Simulation summary

compound & symmetry & case & functional & remark & result \\
\hline
trigonal O$_8$P$_2$SrTi & P-3m1 & - & MACE-MPA-0+D3(BJ) (machine-learned potential) & - & G$_{VRH}$ 28.59 GPa; E$_{Hill}$ 76.40 GPa; C11 158.2 GPa; C12 132.9 GPa; C13 30.42 GPa; C33 85.82 GPa \\
HfZr$_3$Pb$_2$As$_2$ & P-3m1, No. 164 & P-3m1 order with 17% unlike pairs & PET-OMat-S (machine-learned potential) & - & V/N 23.0 Å³ per atom \\
Ti$_5$Co$_6$Cu & Immm, No. 71 & - & vdW-DF-C09 & - & electronic DOS in a window of about ±0.4 eV centered on the Fermi energy 0.897 states/eV per atom \\
Hf$_3$TiS$_4$Se$_4$ & P-3m1, No. 164 & +1% biaxial strain in the (0001) plane & rev-vdW-DF2 & - & electronic DOS in a window of about ±0.4 eV centered on the Fermi energy 0.189 states/eV per atom; E$_{strained}$ − E$_{unstrained}$ 1.823 meV/atom; average in-plane stress (σ$_{xx}$ + σ$_{yy}$)/2 (tensile > 0) 1.403 GPa \\
Nb$_2$VSiGe$_5$ & C2, No. 5 & - & r2SCAN & - & compression modulus 156 GPa \\
Ge$_2$H$_2$Cl$_4$ & P2$_1$/c, No. 14 & - & r2SCAN+D3(BJ) & - & density ρ 2.555 g/cc; mean nearest-neighbor separation 1.834 Å; lattice constant a 7.144 Å; b 6.629 Å; lattice parameter c 8.220 Å; cell angle beta (conventional cell) 105.2 degrees \\
Co4AgSn5 & P4/mmm & - & LDA & - & calculated E$_g$ 0.00 eV \\
Na$_3$K$_3$Zn$_2$NiO$_6$ & P31m, No. 157 & - & PET-OMat-S (machine-learned potential) & - & V/N 22.1 Å³ per atom \\
IrCo$_6$ & R-3m, No. 166 & - & PBEsol+DMFT & - & long-time d-shell moment in the paramagnet (maximum over sites) 0.913 Bohr magnetons; maximum equal-time d-shell moment 1.669 Bohr magnetons; quasiparticle mass renormalisation 2.289 \\
La$_2$FeNiO$_6$ & R-3, No. 148 & - & HSE06 & doubtful: the run may have ended in a false, metastable or unconverged electronic or spin state & largest atomic spin magnetic moment 2.239 Bohr magnetons \\
Hg$_3$Bi$_2$S$_2$Cl$_8$ & C2/m, No. 12 & +1.6% biaxial strain in the (100) plane, other dimensions held & r2SCAN+D3(BJ) & - & harmonic mean of the directional hole effective masses 1.639 m₀; E$_{strained}$ − E$_{unstrained}$ 2.343 meV/atom; average in-plane stress (σ$_{xx}$ + σ$_{yy}$)/2 (tensile > 0) 1.015 GPa \\
Sr2MgSe3 & Immm & - & PBEsol & - & formation energy -1.74 eV atom⁻¹ \\